Simulation summary

formula; symmetry; system; theory; remark; result; measured
osmium; No. 194; (0001) I2 intrinsic stacking fault, 3% compressive strain normal to the plane, including the work done against the constant normal stress; LDA on r2SCAN geometries; not checked against measurements; fault energy per unit area 1013 mJ/m²; -
Li–Tc pair (neutral atoms, isolated); -; lowest-lying state found, central collision (b = 0), energy in the centre-of-mass frame; scalar-relativistic CCSD(T); not checked against measurements; "closest-approach distance at 1 eV 1.766 Å; closest-approach distance at 3 eV 1.523 Å; closest-approach distance at 10 eV 1.198 Å; closest-approach distance at 30 eV 0.959 Å; closest-approach distance at 100 eV 0.706 Å; closest-approach distance at 300 eV 0.4994 Å"; -
gaseous RuHF2; -; name: difluorohydridoruthenium; ωB97M-V//ωB97X-D3(BJ); -; "weight of Ru-centered 4d orbitals in the relaxed anion's excess-electron orbital 74 %; weight of Ru-centered 5s orbitals in the relaxed anion's excess-electron orbital 21 %; RMS radius of the excess-electron orbital in the relaxed anion 1.4 Å"; -
gaseous CClBr2⁻; -; singlet, anion of: dibromochloromethyl radical; ωB97X-D3(BJ); -; "vibrational wavenumber in the harmonic approximation (mode 1 out of 6, lowest first) 149 cm-1; vibrational wavenumber in the harmonic approximation (mode 2 out of 6, lowest first) 180 cm-1; vibrational wavenumber in the harmonic approximation (mode 3 out of 6, lowest first) 245 cm-1; vibrational wavenumber in the harmonic approximation (mode 4 out of 6, lowest first) 495 cm-1; vibrational wavenumber in the harmonic approximation (mode 5 out of 6, lowest first) 511 cm-1; vibrational wavenumber in the harmonic approximation (mode 6 out of 6, lowest first) 584 cm-1"; -
gas-phase reaction [Sr(NEtMe)2]2 → 2 Sr(NEtMe)2; -; -; ωB97M(2)//PBE0-D3(BJ); not checked against measurements; enthalpy change of dissociation at 298 K 250.8 kJ mol⁻¹; -
diamond cubic silicon; No. 227; hydrogen-silver pair (H_i–Ag_Si), charge +1, spin 1/2, about C1 symmetry, nucleus: Ag with 1 H at 1.77 Å and 4 Si at 2.40 to 2.77 Å, part of the defect, 2.52 Å from the atom with the most spin; r2SCAN on HSE06 geometries; -; Voronoi spin population of the atom 0.123 electrons; -
gas-phase reaction Ti(SiH3)4 → Ti(SiH3)3 + SiH3; -; -; PBE0-D3(BJ); "not checked against measurements; a species has a lower, rearranged form"; "bond dissociation energy at 298 K (as an enthalpy) 158.6 kJ mol⁻¹; reaction entropy at 298 K and 1 bar 158 J/(mol K)"; -
O2 on the Al-terminated (100) surface of RuAl precovered with 16.7 O/nm²; -; slab area 1.07 × 10⁻¹⁴ cm² per cell; rev-vdW-DF2; "the surface itself rearranges; the layer rearranges into a lower form than its reference; it may split as it lands; the layer has a lower arrangement that the search missed"; "shortest adsorbate-to-substrate O–Al bond distance 1.86 Å; O–O bond length in the adsorbate 1.55 Å"; -
pristine tungsten (110) substrate; -; "C atom (in CH3; bonded to 3 H, and to 3 W of the surface) of the adsorbed product of the step AlMe3 → AlMe2* + Me*, surface concentration Γ = 0.88 nm⁻²"; r2SCAN ΔSCF on r2SCAN+rVV10 geometries; "its lab check passed, but had no case like this; the product may have lower forms"; carbon 1s electron binding energy below the Fermi level after calibration against a single experimental peak 284.51 eV; -
fluorite-type cobalt disilicide; -; gold substituting for cobalt (AuCo); RPBE; not checked against measurements; "trace of the relaxation volume tensor 12.5 Å3; dE_f/dε for biaxial strain in the (001) plane, tension positive -100 meV/%; strain derivative of the defect formation energy under uniaxial tension along [100] -31 meV/%"; -
zincblende zinc selenide; -; silver substituting for zinc (AgZn); DD-RSH-CAM; "less sure for a partly filled d or f shell; this method missed its lab check"; "(0/-1) level relative to the valence band maximum 0.69 eV; (0/-1) level's depth below the conduction band minimum 2.39 eV"; ZnSe (F-43m): defect level above the valence band = 430 meV (for Ag, acceptor)
a-SiC:H (42 at.% H, Si40C44H60); -; reaction Si-Si + HF → Si-F + H-Si of one molecule with one Si-Si bond, at one 2.49 Å bond picked for a low product, with the attacked Si bonded to 1 H, 2 C and 1 Si, and the leaving Si to 3 C and 1 Si at angles of 98°, 107° and 135° to the bond; PBE0-D3(BJ) on r2SCAN+rVV10 geometries; "the same calculation in r2SCAN+rVV10 missed its lab check on reaction energies; the glass is a bond-switching model"; E(product) − E(empty glass) − E(free molecule) -1.92 eV; -
decomposition of adsorbed Ti(NH3)I to adsorbed TiI and adsorbed NH3 on N/Ti-terminated TiN(100); -; -; harmonic transition-state theory on optB88-vdW//rev-vdW-DF2; the same calculation in rev-vdW-DF2 missed its lab check on barriers; "base-10 logarithm of the forward reaction rate constant in s⁻¹ at 200 °C 7.0; base-10 logarithm of the forward reaction rate constant in s⁻¹ at 300 °C 7.9; base-10 logarithm of the forward reaction rate constant in s⁻¹ at 400 °C 8.6; 300 °C reverse rate constant per site at unit coverages, log10(k/s⁻¹) 10.8"; -
gas-phase dissociative ionization e⁻ + SiH3(tBu) → SiH2(tBu) + H⁺ + 2 e⁻; -; -; PBE0-D3(BJ)//ωB97X-D3(BJ); not checked against measurements; thermodynamic threshold energy at 0 K 17.36 eV; -
gaseous AsOI⁺; -; doublet, cation of: iodooxoarsenic; ωB97X-D3(BJ); -; "Hirshfeld charge of the arsenic atom 0.74 e; Hirshfeld charge of the oxygen atom -0.21 e; Hirshfeld charge of the iodine atom 0.47 e; Hirshfeld spin on As 0.00; Hirshfeld spin on O 0.01; Hirshfeld spin on I 0.98"; -
methyl-functionalized amorphous SiO2 (model of SiOCH) with 2.8 Si-CH3/nm² and 1.4 OH/nm²; -; "reaction O-[C4H12NSi]* + MoO2Cl2 → O-MoOCl2(O[C4H12NSi])* at a full inhibitor layer of bis(dimethylamino)dimethylsilane (bound by SiMe2(NMe2)2 + H* → SiC4H12N* + C2H7N; 0.7 per nm²), 1.45 nm² of surface per supercell"; optB88-vdW//r2SCAN+rVV10; "not checked against measurements; from a constrained structure, not a true saddle; one patch of a glass that a learned potential made; the slab may have a lower form"; "saddle-point energy relative to the isolated reactants 1.19 eV; Ea from the adsorbed state 1.83 eV"; -
zincblende SiGe; -; hydrogen-vacancy pair (H_i–V_Si), an ordered alloy, charge 0, Cs symmetry, local vibrational mode: the 3rd highest of 3, a bend or wag of H across its bond to Ge; r2SCAN; a nearby empty level may soften the modes too much; "harmonic vibrational wavenumber 544 cm-1; vibrational wavenumber in the harmonic approximation using a cell with 64 sites and a single k point 512 cm-1"; -
a-HfO2 and a-SiO2 between two TiN(001) electrodes (+1.7 O/nm²); -; "N atom (bonded to 6 Ti at 1.91 to 2.47 Å; 2.2 Å from the defect's centre; 1.8 Å into the electrode from the electrode's outer plane against the amorphous HfO2) at interstitial O (3.2 Å into the electrode from the electrode's outer plane against the amorphous HfO2) in a stack"; LAK ΔSCF on r2SCAN geometries; "atoms' shifts narrowly missed their lab check; one small model of the interface"; defect-induced shift in the N 1s binding energy of the same atom -0.77 eV; -
ZrO2 with the monoclinic P21/c structure, La acceptors on 6.25% of the cation sublattice, O-site vacancies (1.56%) providing charge compensation; -; coherent with the (001) plane of the polar phase at -3% biaxial strain, in its own most stable orientation, one SQS supercell (Zr30La2O63); r2SCAN; not checked against measurements; "mean static dielectric constant at fixed strain 19.8; zero-frequency out-of-plane permittivity, strain-clamped, with the long axis along the film normal and an in-plane twofold axis 17.4; average ion-clamped dielectric constant ε∞ 4.88; smallest principal static relative permittivity, strain-clamped 17.2; ε2^S (static, ε1^S ≤ ε2^S ≤ ε3^S, principal values) 20.7; largest principal low-frequency dielectric constant, clamped (fixed strain) 21.6"; -
bare Cu(111); -; reaction pyridine → C5H4N* + H* (by C-H scission), 0.88 nm² cell; r2SCAN+rVV10; this method missed its lab check on barriers; "Ea from the adsorbed state 1.07 eV; saddle-point energy relative to the isolated reactants 0.09 eV"; -
WF6 adsorbed on GaN(0001), with NH2 on three in four of the top Ga atoms and NH3 on the rest; -; coverage 0.95 per nm², intact; r2SCAN+rVV10; "the gap nearly closes, so it's sensitive to the cell and method; the slab has an unscreened polarization field"; "surface deformation energy 0.00 eV; energy cost of distorting the adsorbate from its free geometry to its adsorbed geometry 0.00 eV; interaction energy between the distorted adsorbate and distorted surface -0.33 eV; Ec^nl contribution to E_ads -0.21 eV"; -
formation of cyclo[C(CC)CHCHCCHCH]* and CO* from cyclo[C(CC)CHCHC(CO)CHCH]* on the Ru(10-11) facet; -; -; harmonic transition-state theory on rev-vdW-DF2; this method missed its lab check on barriers; "base-10 logarithm of the forward reaction rate constant in s⁻¹ at 200 °C 5.3; base-10 logarithm of the forward reaction rate constant in s⁻¹ at 300 °C 7.0; base-10 logarithm of the forward reaction rate constant in s⁻¹ at 400 °C 8.2; 300 °C reverse rate constant per site at unit coverages, log10(k/s⁻¹) 4.9"; -
Re_Mo in freestanding 1L MoS2 (2H phase, biaxial strain ε = +2%); -; -; dielectric-dependent range-separated hybrid r2SCAN; -; "equilibrium charge state at midgap 1 e; maximum stable defect charge q_max 1 e; lowest thermodynamically stable charge state 0.00 e"; -
O vacancy with 2 N in place of 2 O beside it near the interface of amorphous Al2O3 on bixbyite In2O3(001); -; within non-crystalline Al2O3, 0.1 Å from interface no. 1; HSE06; "one site in one model; this method missed its lab check"; isotropic N-14 hyperfine coupling constant of the atom with the largest spin density, charge state +1 28.4 MHz; -
monoclinic zirconium dioxide; No. 14; phosphorus substituting for oxygen (PO), 4e lattice site, 3 Zr and 1 O in the nearest-neighbour shell, mean separation 2.21 Å, formation energies referenced to the elements in their standard phases; r2SCAN with HSE06 band edges; not checked against measurements; "energy of defect formation with the Fermi level at the gap centre 6.56 eV; thermodynamically stable charge state at EF = E_VBM + Eg/2 3 e"; -
indium gallium zinc oxide; No. 160; interstitial iron atom (Fe_i); HSE06; this charge state isn't settled; shortest Fe–O separation, defect charge +2 2.00 Å; -
single interstitial Ni atom in a-Al2O3; -; charge q = +2, EF − E_VBM = Eg/2, mean of the per-cell minimum-energy sites; r2SCAN; "not checked against measurements; a learned potential made the glass; the glass settled further in some cells"; "solution energy with respect to elemental bulk Ni 1.75 eV; solution energy with a gas-phase Ni atom as reference -2.84 eV"; -
C–Xe pair (neutral atoms, isolated); -; lowest-lying state found, central collision (b = 0), energy in the centre-of-mass frame; scalar-relativistic r2SCAN; not checked against measurements; "closest-approach distance at 1 eV 1.871 Å; closest-approach distance at 3 eV 1.684 Å; closest-approach distance at 10 eV 1.440 Å; closest-approach distance at 30 eV 1.200 Å; closest-approach distance at 100 eV 0.919 Å; closest-approach distance at 300 eV 0.662 Å"; -
Cl–Mn pair (neutral atoms, isolated); -; for the lowest-energy unrestricted determinant found; scalar-relativistic r2SCAN; -; "mean-square total spin ⟨S²⟩ at a distance of 1.1 Å 6.00; mean-square total spin ⟨S²⟩ at a distance of 1.2 Å 6.02; mean-square total spin ⟨S²⟩ at a distance of 1.3 Å 6.02; mean-square total spin ⟨S²⟩ at a distance of 1.4 Å 6.02; mean-square total spin ⟨S²⟩ at a distance of 1.5 Å 6.02; mean-square total spin ⟨S²⟩ at a distance of 1.6 Å 6.05"; -
Br⁻ production by DEA to gas-phase RuBr(CO)3 with Ru(CO)3 as the neutral fragment; -; -; r2SCAN-D4//ωB97X-D3(BJ); not checked against measurements; thermodynamic threshold energy at 0 K -0.30 eV; -
fluorinated (110)-oriented rutile SnO2 with a surface fluorine concentration of 9.3 atoms nm⁻²; -; reaction Sn(acac)3* + F* → Sn vacancy + SnF(acac)3(g) at a top Sn atom (originally bonded to 5 O and 1 F), periodic surface cell, 1.29 nm² in area; ωB97M-V//r2SCAN+rVV10; "not checked against measurements; a state may be metastable; crowded by its periodic images; sensitive to the slab's thickness"; energy change on desorption of the etch product 3.95 eV; -
amorphous Al2O3 surface at a coverage of 7.2 OH per nm²; -; "surface Al atom (bonded to 5 O, and to O of the adsorbate; 1.9 Å below the adsorbate-free surface's top heavy atom) beside intact adsorbed acetone, surface concentration Γ = 0.90 nm⁻²"; HSE06 ΔSCF on r2SCAN+rVV10 geometries; "one small patch, and a learned potential made the glass; the surface is metastable, as it has a lower form; its calibration, in a metal, may not carry over"; Al 2p3/2 binding energy (referenced to the vacuum level of the adsorbate-free surface, calibrated to one measured line) 79.87 eV; -